{"formula": "O₅TiW", "sg": "Pm, #6", "xc": "PBE", "remark": "doubtful: it includes the strain energy of another functional's geometry", "energy of formation [eV per atom]": -2.44}
{"formula": "YNbO4", "sg": "P21/c", "xc": "PBE", "energy of formation [eV per atom]": -3.11}
{"formula": "MoN₂Zr", "sg": "P-6m2, #187", "xc": "LDA", "energy of formation [eV per atom]": -1.29}
{"formula": "ordered Cs₀.₅Rb₀.₅PbI₃", "sg": "P4/mmm, #123", "xc": "PBE", "energy of formation [eV per atom]": -1.23}
{"formula": "WSbF", "sg": "P-6m2", "xc": "LAK", "remark": "doubtful: it includes the strain energy of another functional's geometry", "energy of formation [eV per atom]": -0.15}
{"formula": "Au₃F₆Li₂", "sg": "C2/m, #12", "xc": "optB88-vdW", "remark": "doubtful: it relaxed to a cell whose proportions differ from the given one's by over 8%", "energy of formation [eV per atom]": -1.53}
{"formula": "Au₄BiIn", "sg": "R3, #146", "xc": "PBEsol", "energy of formation [eV per atom]": -0.08}
{"formula": "ordered Ta₀.₂₅Nb₀.₇₅P", "sg": "Imm2, #44", "xc": "MACE-MPA-0 (machine-learned potential)", "energy of formation [eV per atom]": -0.97}